| formula | system | functional | remark | result |
|---|---|---|---|---|
| O vacancy occupied by two H in amorphous Ga-Zn oxide with Ga:Zn = 5:1 | averaged over sites | HSE06 + transition-state theory with r²SCAN prefactors | a learned potential made the glass; not checked against measurements | log₁₀(k/s⁻¹), 2 M–H → M–H + hydroxyl via the lowest barrier, charge state 0, 100 °C -5.4; log₁₀(k/s⁻¹), 2 M–H → M–H + hydroxyl via the lowest barrier, charge state 0, 250 °C -0.1; log₁₀(k/s⁻¹), 2 M–H → M–H + hydroxyl via the lowest barrier, charge state 0, 400 °C 2.9 |
| hydrogen interstitial (H_i) in a-In-Ga-Zn-O with In:Ga:Zn = 4:2:3 | averaged over sites | HISS + transition-state theory with r²SCAN prefactors | a learned potential made the glass; not checked against measurements; in r2SCAN it would probably ionise first at some sites | log10 of the hop rate (s⁻¹) for the lowest-barrier H jump between metal atoms, charge state -1, 100 °C 1.8; log10 of the hop rate (s⁻¹) for the lowest-barrier H jump between metal atoms, charge state -1, 250 °C 5.0; log10 of the hop rate (s⁻¹) for the lowest-barrier H jump between metal atoms, charge state -1, 400 °C 6.8 |
| an O vacancy in amorphous In-Ga oxide (In:Ga = 1:5) | mean over sites | DD-PBE0 + transition-state theory with r²SCAN prefactors | a learned potential made the glass; not checked against measurements; only 12 of 32 sites gave a value; in r2SCAN it would probably ionise first at most sites; a larger cell would probably lower r2SCAN's barrier at most sites | log10(k/s⁻¹) for the lowest-barrier vacancy jump at 100 °C, q = 0 -15.0; log10(k/s⁻¹) for the lowest-barrier vacancy jump at 250 °C, q = 0 -6.6; log10(k/s⁻¹) for the lowest-barrier vacancy jump at 400 °C, q = 0 -1.9 |
| hydrogen interstitial in a-In2O3 | averaged over sites | DD-PBE0 + transition-state theory with r²SCAN prefactors | a learned potential made the glass; not checked against measurements; in r2SCAN it would probably ionise first at most sites; a larger cell would probably lower r2SCAN's barrier at some sites | log10 of the hop rate (s⁻¹) for the lowest-barrier H jump between metal atoms, charge state -1, 100 °C 2.7; log10 of the hop rate (s⁻¹) for the lowest-barrier H jump between metal atoms, charge state -1, 250 °C 5.7; log10 of the hop rate (s⁻¹) for the lowest-barrier H jump between metal atoms, charge state -1, 400 °C 7.3 |
| hydrogen interstitial (H_i) in a-In-Ga-Zn-O with In:Ga:Zn = 1:1:2 | averaged over sites | DD-PBE0 + transition-state theory with r²SCAN prefactors | a learned potential made the glass; not checked against measurements | log10 proton hopping rate [s⁻¹], lowest-E_a jump to a neighboring O, charge +1, 100 °C 4.2; log10 proton hopping rate [s⁻¹], lowest-E_a jump to a neighboring O, charge +1, 250 °C 6.7; log10 proton hopping rate [s⁻¹], lowest-E_a jump to a neighboring O, charge +1, 400 °C 8.0 |
| an O vacancy holding two H in amorphous Ga-Zn oxide (Ga:Zn = 1:2) | mean over sites | r²SCAN + transition-state theory | a learned potential made the glass; not checked against measurements | log10 of the hop rate (s⁻¹) for the lowest-barrier H jump between metal atoms, charge state 0, 100 °C 5.6; log10 of the hop rate (s⁻¹) for the lowest-barrier H jump between metal atoms, charge state 0, 250 °C 7.8; log10 of the hop rate (s⁻¹) for the lowest-barrier H jump between metal atoms, charge state 0, 400 °C 9.0 |
| interstitial H2 in a-InGaZnO with In:Ga:Zn = 2:1:1 | averaged over sites bordering voids | DD-PBE0 + transition-state theory with r²SCAN prefactors | a learned potential made the glass; not checked against measurements | log10 of the lowest-barrier hop rate per second for H2 migration, charge 0, at 100 °C -0.7; log10 of the lowest-barrier hop rate per second for H2 migration, charge 0, at 250 °C 3.1; log10 of the lowest-barrier hop rate per second for H2 migration, charge 0, at 400 °C 5.2 |
| O vacancy holding one H in amorphous In-Zn oxide (In:Zn = 1:3) | averaged over sites | HISS + transition-state theory with r²SCAN prefactors | a learned potential made the glass; not checked against measurements; in r2SCAN it would probably ionise first at some sites | common logarithm of the jump frequency in s⁻¹, lowest-barrier step from H on a metal to a hydroxyl group, charge +1, 100 °C -5.3; common logarithm of the jump frequency in s⁻¹, lowest-barrier step from H on a metal to a hydroxyl group, charge +1, 250 °C -0.1; common logarithm of the jump frequency in s⁻¹, lowest-barrier step from H on a metal to a hydroxyl group, charge +1, 400 °C 2.9 |
| hydrogen interstitial (H_i) in a-In-Ga-Zn-O with In:Ga:Zn = 1:3:6 | averaged over sites | HSE06 + transition-state theory with r²SCAN prefactors | a learned potential made the glass; not checked against measurements; only 15 of 32 sites gave a value; a larger cell would probably lower r2SCAN's barrier at most sites | common logarithm of the jump frequency in s⁻¹, lowest-barrier step from H on a metal to a hydroxyl group, charge -1, 100 °C -2.2; common logarithm of the jump frequency in s⁻¹, lowest-barrier step from H on a metal to a hydroxyl group, charge -1, 250 °C 2.1; common logarithm of the jump frequency in s⁻¹, lowest-barrier step from H on a metal to a hydroxyl group, charge -1, 400 °C 4.6 |
| pair of H atoms in an O vacancy of amorphous InGaZnO4 (cooling rate 3 K/ps) | averaged over sites | DD-PBE0 + transition-state theory with r²SCAN prefactors | a learned potential made the glass; not checked against measurements; in r2SCAN it would probably ionise first at some sites | log10 of the hop rate (s⁻¹) for the lowest-barrier H jump between metal atoms, charge state 0, 100 °C 3.1; log10 of the hop rate (s⁻¹) for the lowest-barrier H jump between metal atoms, charge state 0, 250 °C 6.0; log10 of the hop rate (s⁻¹) for the lowest-barrier H jump between metal atoms, charge state 0, 400 °C 7.6 |
| an O vacancy holding two H in amorphous In-Ga-Zn oxide (In:Ga:Zn = 4:1:1) | mean over sites | HISS + transition-state theory with r²SCAN prefactors | a learned potential made the glass; not checked against measurements; in r2SCAN it would probably ionise first at some sites | log10 of the hop rate (s⁻¹) for the lowest-barrier H jump between metal atoms, charge state 0, 100 °C -0.8; log10 of the hop rate (s⁻¹) for the lowest-barrier H jump between metal atoms, charge state 0, 250 °C 3.1; log10 of the hop rate (s⁻¹) for the lowest-barrier H jump between metal atoms, charge state 0, 400 °C 5.3 |
| interstitial H2 in a-InGaZnO with In:Ga:Zn = 1:2:1 | averaged over sites bordering voids | HISS + transition-state theory with r²SCAN prefactors | a learned potential made the glass; not checked against measurements | log10 rate constant (s⁻¹) for the lowest-barrier conversion of H2 into one metal-bound H and a hydroxyl, q = 0, T = 100 °C 4.1; log10 rate constant (s⁻¹) for the lowest-barrier conversion of H2 into one metal-bound H and a hydroxyl, q = 0, T = 250 °C 6.3; log10 rate constant (s⁻¹) for the lowest-barrier conversion of H2 into one metal-bound H and a hydroxyl, q = 0, T = 400 °C 7.4 |
| hydrogen interstitial (H_i) in a-In-Ga-Zn-O with In:Ga:Zn = 2:3:1 | averaged over sites | HSE06 + transition-state theory with r²SCAN prefactors | a learned potential made the glass; not checked against measurements; in r2SCAN it would probably ionise first at some sites | log10 of the hop rate (s⁻¹) for the lowest-barrier H jump between metal atoms, charge state -1, 100 °C 0.7; log10 of the hop rate (s⁻¹) for the lowest-barrier H jump between metal atoms, charge state -1, 250 °C 4.3; log10 of the hop rate (s⁻¹) for the lowest-barrier H jump between metal atoms, charge state -1, 400 °C 6.3 |
| missing oxygen atom in amorphous Ga-Zn oxide with an Ga-to-Zn atomic ratio of 1:1 | averaged over sites | r²SCAN + transition-state theory | a learned potential made the glass; not checked against measurements | log10(k/s⁻¹) for the lowest-barrier vacancy jump at 100 °C, q = +2 2.8; log10(k/s⁻¹) for the lowest-barrier vacancy jump at 250 °C, q = +2 5.7; log10(k/s⁻¹) for the lowest-barrier vacancy jump at 400 °C, q = +2 7.4 |
| H at an interstitial site in amorphous Ga-Zn oxide (Ga:Zn = 1:5 at. ratio) | averaged over sites | HSE06 (relaxed in HSE06) + transition-state theory with r²SCAN prefactors | a learned potential made the glass; not checked against measurements; a larger cell would probably lower r2SCAN's barrier at most sites | common logarithm of the jump frequency in s⁻¹, lowest-barrier step from H on a metal to a hydroxyl group, charge -1, 100 °C 0.1; common logarithm of the jump frequency in s⁻¹, lowest-barrier step from H on a metal to a hydroxyl group, charge -1, 250 °C 3.8; common logarithm of the jump frequency in s⁻¹, lowest-barrier step from H on a metal to a hydroxyl group, charge -1, 400 °C 5.9 |
| O vacancy occupied by two H in amorphous In-Zn oxide with In:Zn = 1:5 | averaged over sites | HSE06 + transition-state theory with r²SCAN prefactors | a learned potential made the glass; not checked against measurements; in r2SCAN it would probably ionise first at some sites | log10 of the hop rate (s⁻¹) for the lowest-barrier H jump between metal atoms, charge state 0, 100 °C 1.9; log10 of the hop rate (s⁻¹) for the lowest-barrier H jump between metal atoms, charge state 0, 250 °C 5.2; log10 of the hop rate (s⁻¹) for the lowest-barrier H jump between metal atoms, charge state 0, 400 °C 7.1 |
| O vacancy holding one H in amorphous In-Zn oxide (In:Zn = 1:1) | averaged over sites | HSE06 + transition-state theory with r²SCAN prefactors | a learned potential made the glass; not checked against measurements; in r2SCAN it would probably ionise first at some sites | common logarithm of the jump frequency in s⁻¹, lowest-barrier step from H on a metal to a hydroxyl group, charge +1, 100 °C -2.5; common logarithm of the jump frequency in s⁻¹, lowest-barrier step from H on a metal to a hydroxyl group, charge +1, 250 °C 1.9; common logarithm of the jump frequency in s⁻¹, lowest-barrier step from H on a metal to a hydroxyl group, charge +1, 400 °C 4.5 |
| O vacancy occupied by a single H atom in amorphous In-Ga-Zn-O (In:Ga:Zn = 3:2:1) | averaged over sites | HSE06 (relaxed in HSE06) + transition-state theory with r²SCAN prefactors | a learned potential made the glass; not checked against measurements; in r2SCAN it would probably ionise first at some sites | log10 of the hop rate (s⁻¹) for the lowest-barrier H jump between metal atoms, charge state +1, 100 °C -8.2; log10 of the hop rate (s⁻¹) for the lowest-barrier H jump between metal atoms, charge state +1, 250 °C -2.1; log10 of the hop rate (s⁻¹) for the lowest-barrier H jump between metal atoms, charge state +1, 400 °C 1.0 |
| hydrogen interstitial (H_i) in a-In-Ga-Zn-O with In:Ga:Zn = 3:1:1 | averaged over sites | HSE06 + transition-state theory with r²SCAN prefactors | a learned potential made the glass; not checked against measurements | log10 proton hopping rate [s⁻¹], lowest-E_a jump to a neighboring O, charge +1, 100 °C 5.7; log10 proton hopping rate [s⁻¹], lowest-E_a jump to a neighboring O, charge +1, 250 °C 7.8; log10 proton hopping rate [s⁻¹], lowest-E_a jump to a neighboring O, charge +1, 400 °C 8.9 |
| interstitial H in amorphous In-Zn oxide (In:Zn = 2:1) | mean over sites | r²SCAN + transition-state theory | a learned potential made the glass; not checked against measurements | log10 proton hopping rate [s⁻¹], lowest-E_a jump to a neighboring O, charge +1, 100 °C 4.8; log10 proton hopping rate [s⁻¹], lowest-E_a jump to a neighboring O, charge +1, 250 °C 7.2; log10 proton hopping rate [s⁻¹], lowest-E_a jump to a neighboring O, charge +1, 400 °C 8.3 |
| an interstitial H2 molecule in amorphous In-Ga-Zn oxide (In:Ga:Zn = 2:1:3) | mean over sites beside voids | r²SCAN + transition-state theory | a learned potential made the glass; not checked against measurements | log10 of the lowest-barrier hop rate per second for H2 migration, charge 0, at 100 °C -1.8; log10 of the lowest-barrier hop rate per second for H2 migration, charge 0, at 250 °C 2.2; log10 of the lowest-barrier hop rate per second for H2 migration, charge 0, at 400 °C 4.5 |
| hydrogen interstitial (H_i) in a-In-Ga-Zn-O with In:Ga:Zn = 3:1:2 | averaged over sites | HISS + transition-state theory with r²SCAN prefactors | a learned potential made the glass; not checked against measurements | log10 proton hopping rate [s⁻¹], lowest-E_a jump to a neighboring O, charge +1, 100 °C 3.9; log10 proton hopping rate [s⁻¹], lowest-E_a jump to a neighboring O, charge +1, 250 °C 6.5; log10 proton hopping rate [s⁻¹], lowest-E_a jump to a neighboring O, charge +1, 400 °C 7.9 |
| O vacancy occupied by two H in amorphous Ga-Zn oxide with Ga:Zn = 2:1 | averaged over sites | HSE06 + transition-state theory with r²SCAN prefactors | a learned potential made the glass; not checked against measurements | log10 of the rate per second for two metal-bound H converting to H2, lowest-barrier path, charge 0, at 100 °C -5.0; log10 of the rate per second for two metal-bound H converting to H2, lowest-barrier path, charge 0, at 250 °C 0.2; log10 of the rate per second for two metal-bound H converting to H2, lowest-barrier path, charge 0, at 400 °C 3.1 |
| an O vacancy in amorphous In-Ga oxide (In:Ga = 1:2) | mean over sites | HSE06 + transition-state theory with r²SCAN prefactors | a learned potential made the glass; not checked against measurements | log10(k/s⁻¹) for the lowest-barrier vacancy jump at 100 °C, q = +2 3.3; log10(k/s⁻¹) for the lowest-barrier vacancy jump at 250 °C, q = +2 6.0; log10(k/s⁻¹) for the lowest-barrier vacancy jump at 400 °C, q = +2 7.6 |